Compound	System	Theory	Remark	Hubbard U of the defect level, U_eff, with q = +1 as the middle charge state [eV]	Hubbard U of the defect level, U_eff, with q = 0 as the middle charge state [eV]
interstitial C near the interface of nitrided SiO<sub>2</sub> on 4H-SiC(11-20)	in a-SiO<sub>2</sub>, 5.3 Å from interface 2, bonded to 1 O + 1 Si for q = +2 and 1 O + 2 Si for q = -1	r2SCAN	one site in one model; includes a wider rearrangement of the stack; the same calculation in HSE06 missed its lab check	0.22	3.01